Task: estimate the rev-vdW-DF2 result for cyclo[CH(SiI)CHCHCHCH] adsorbed on Si-terminated tetragonal MoSi2(112) (remark: this method missed its lab check).
Answer: formation energy (against HI(g), SiH4(g), CH4(g) and H2(g)) 3.28 eV

Q: What does ωB97M-V/SMD//B3LYP-D4 with 12 explicit outer waters plus a DLPNO-CCSD(T) correction found without them give for [Sn(OH)$_{6}$]²⁻(aq) + C$_{2}$H$_{2}$O$_{4}$(aq) ⇌ [Sn(C$_{2}$O$_{4}$)(OH)$_{4}$]²⁻(aq) + 2 H$_{2}$O (ligand, in any protonation state: oxalate) (remark: not checked against measurements, and ωB97M-V/SMD's mean absolute error on binding constants is 1.8 log units)?
A: The log10 of the equilibrium constant at 25 °C is 16.9.

Task: estimate the ωB97X-D3(BJ) result for an intermediate in the gas-phase exchange of ligands between IrF$_{6}$ and Al(CH$_{3}$)$_{3}$ to give Ir(CH$_{3}$)F$_{5}$ and Al(CH$_{3}$)$_{2}$F (quartet, whose only reacting bonds are the old Ir-F and the new Al-F).
Answer: Ir-F distance (bond that the reaction breaks) 2.00 Å, Ir-F Mayer bond order (bond that the reaction breaks) 0.45, Al-C distance (bond that the reaction breaks) 4.53 Å, Al-C Mayer bond order (bond that the reaction breaks) 0.00, Ir-C distance (bond that the reaction forms) 4.02 Å and Ir-C Mayer bond order (bond that the reaction forms) 0.03

Task: estimate the G0W0@r2SCAN + r2SCAN relaxation energies result for P on O's site in cubic Sc2O3 in Ia-3 (remark: the host's gap may be too narrow; not converged with the cell's size; not checked against measurements).
Answer: transition level above valence band (+3/+1) 2.93 eV and transition level above valence band (+1/-1) 3.83 eV

Task: estimate the PBEsol result for B and Gd co-doped wurtzite AlN (4.17% and 4.17% of cation sites, respectively) (fully relaxed, single Al$_{44}$B$_{2}$Gd$_{2}$N$_{48}$ SQS, single domain) (remark: not checked against measurements).
Answer: piezoelectric constant e33 1.59 C/m², piezoelectric constant e31 -0.61 C/m², piezoelectric constant e15 -0.36 C/m² and piezoelectric constant e31,f of a clamped film -1.14 C/m²

Task: estimate the HSE06//r2SCAN+rVV10 result for the reaction H(surface) + HF(g) → F(surface) + H2(g) on Si$_{0.5}$Ge$_{0.5}$(100)-(2×1), with one H on each dimer atom, after replacing 0.8 H per nm² by F (A = 1.23 nm² per surface cell) (remark: r2SCAN+rVV10 missed its lab check on metals; one random arrangement of the alloy).
Answer: mean reaction energy (from zero up to this coverage) -0.84 eV

Q: What does r2SCAN ΔSCF on r2SCAN+rVV10 geometries give for a surface Ni atom (bonded to 4 Si, and to C of the adsorbate; level with the adsorbate-free surface's top heavy atom) beside reacted CF3COOH (split into OH (on Si) and C2F3O (on Ni and Si)) on clean NiSi(010) surface (indexed in Pnma with b as the shortest axis) (θ = 0.89 nm⁻²) (remark: its lab check passed, but had no case like this; the thin slab distorts; the surface is metastable, as it has a lower form; other products may be lower)?
A: The core-level Ni 2p3/2 binding-energy shift (relative to the substrate's own line) is -0.70 eV, the initial-state part of the Ni 2p3/2 shift (relative to the substrate's own line) is -0.69 eV and the final-state (screening) part of the Ni 2p3/2 shift (relative to the substrate's own line) is -0.01 eV.

Q: What does rev-vdW-DF2//r2SCAN+rVV10 give for RuCpEt(CO)2 adsorbed on amorphous SiO2 with 4.1 Si-CH3 per nm² (molecular adsorption, coverage 0.69 nm⁻²) (remark: not checked against measurements; one small patch, and a learned potential made the glass)?
A: The adsorption energy (negative if bound) is -0.52 eV.

Q: What does PBEsol give for Ruddlesden-Popper Sr$_{3}$Ti$_{2}$O$_{7}$ with 1 Sr replaced by K and 1 Ti replaced by Ta per 2 formula units (lowest arrangement found, stress-free, space group Amm2, the ideal Ruddlesden-Popper cell's axes a ≤ b, single domain at 0 K and fixed strain) (remark: the same calculation in r2SCAN+rVV10 missed its lab check; a very soft mode makes the permittivity uncertain along one axis; the cell is polar, so this may be a frozen ferroelectric's response; its symmetry isn't settled)?
A: The mean static permittivity is 153, the static permittivity along a is 219, the static permittivity along b is 219 and the static permittivity along c is 22.3.

Task: estimate the B3LYP-D4/C-PCM result for the intermediate in the aqueous cleavage of the B-O bond of [B(OH)3-OSiH3]⁻ (a cluster model of borosilicate glass) by water (helped by H3PO4) (3 further explicit waters, etchant at 1 mol/L, dissociative path; at this point: with the bond broken and nothing in its place).
Answer: B-O distance (bond to the leaving group) 5.013 Å

Q: What does r2SCAN-D4/SMD//B3LYP-D4 give for the breaking of the Ge-O bond in a cluster model of GeO$_{2}$, GeCl(OH)$_{2}$-OGeH$_{3}$, on reaction with OH⁻ in the aqueous phase (3 extra explicit H2O, [etchant] = 1 M, associative pathway) (remark: this method missed its lab check)?
A: The Gibbs energy of the product complex relative to the separated reactants (25 °C) is -42.2 kJ/mol.

Task: estimate the ωB97M-V//ωB97X-D3(BJ) result for gaseous BCl3(NMe3) (name: trichloro(trimethylamine)boron).
Answer: change in the cation's energy on relaxing from the neutral's geometry (the cation is in loosely held pieces) -1.17 eV

Q: What does HISS + transition-state theory with r2SCAN prefactors give for interstitial hydrogen in amorphous indium gallium zinc oxide (In:Ga:Zn = 1:2:1) (sample #7, 171 atoms) (remark: a learned potential made the glass; the activation energy is too high, to judge by measurements)?
A: The log10 of the defect's diffusivity in cm²/s (charge +1, at 100 °C) is -16.8, the log10 of the defect's diffusivity in cm²/s (charge +1, at 200 °C) is -13.5, the log10 of the defect's diffusivity in cm²/s (charge +1, at 300 °C) is -11.4 and the log10 of the defect's diffusivity in cm²/s (charge +1, at 400 °C) is -10.0.

Q: What does HSE06+rVV10 on r2SCAN+rVV10 geometries give for single Nb adatom on free-standing pristine graphene (remark: not checked against measurements; assumes that the spin changes freely)?
A: The barrier to pass through the sheet from where it lands is 7.21 eV.

Q: What does PBEsol give for randomly placed P atoms on Ti sites in hexagonal titanium in P6$_{3}$/mmc, hexagonal (concentration of 6.2 per 100 host sites) (remark: many defects may have changed form on relaxing; a cell changed shape, which a film might not allow)?
A: The root-mean-square displacement of the atoms from their lattice sites is 0.27 Å and the largest principal strain against the perfect crystal at equal volume (in any cell, uncertain by up to 2 points) is 5.1 %.

Experimentally, YBi (Fm-3m) has a = 6.256 Å (NaCl type).
Q: What does RPBE give for rock-salt yttrium bismuthide in Fm-3m, cubic (remark: without dispersion, so weakly bound layers or chains may lie too far apart)?
A: The lattice constant a is 6.395 Å.